Computed values

## AgCNi3 (Pm-3m), on the lattice of MgCNi3
PBEsol results
net moment: 0.1 μB per atom